r2SCAN+rVV10 on rescaled r2SCAN geometries gives Cl at a vacancy trap on the Al sublattice of OsAl (Pm-3m) (remark: not checked against measurements; the lone vacancy reconstructs, with one Os atom moved from its own site to a site of Al) a log10 of the vacancy concentration per host atom required to trap 50% of the Cl at 100 °C of -63.6, a log10 of the vacancy concentration per host atom required to trap 50% of the Cl at 400 °C of -35.5 and a log10 of the vacancy concentration per host atom required to trap 50% of the Cl at 800 °C of -22.6.

RPBE on rescaled r2SCAN geometries predicts that Cl at a vacancy trap on the Ta sublattice of Ta2N (P-31m) (remark: not checked against measurements; the lowest interstitial has a host atom off its site, which may take a high barrier to reach) has a log10 of the vacancy concentration per host atom required to trap 50% of the Cl at 100 °C of -62.1, a log10 of the vacancy concentration per host atom required to trap 50% of the Cl at 400 °C of -34.8 and a log10 of the vacancy concentration per host atom required to trap 50% of the Cl at 800 °C of -22.1.

r2SCAN+rVV10 on rescaled r2SCAN geometries predicts that the Cl–vacancy complex in Pt (Fm-3m) (remark: not checked against measurements; run without spin, though r2SCAN would give the crystal moments; the small cell strains the interstitial, raising its energy) has a log10 of the vacancy concentration per host atom required to trap 50% of the Cl at 100 °C of -48.7, a log10 of the vacancy concentration per host atom required to trap 50% of the Cl at 400 °C of -27.7 and a log10 of the vacancy concentration per host atom required to trap 50% of the Cl at 800 °C of -17.9.

r2SCAN+rVV10 on rescaled r2SCAN geometries predicts that the Cl–vacancy complex in Rh (Fm-3m) (remark: not checked against measurements; the small cell strains the interstitial, raising its energy) has a log10 of the vacancy concentration per host atom required to trap 50% of the Cl at 100 °C of -64.7, a log10 of the vacancy concentration per host atom required to trap 50% of the Cl at 400 °C of -36.9 and a log10 of the vacancy concentration per host atom required to trap 50% of the Cl at 800 °C of -24.0.

r2SCAN+rVV10 on rescaled r2SCAN geometries gives Cl at a vacancy trap on the Ir sublattice of IrAl (Pm-3m) (remark: not checked against measurements; the real crystal is probably full of vacancies, unlike this ideal one; the small cell strains the interstitial, raising its energy) a log10 of the vacancy concentration per host atom required to trap 50% of the Cl at 100 °C of -65.2, a log10 of the vacancy concentration per host atom required to trap 50% of the Cl at 400 °C of -36.6 and a log10 of the vacancy concentration per host atom required to trap 50% of the Cl at 800 °C of -23.3.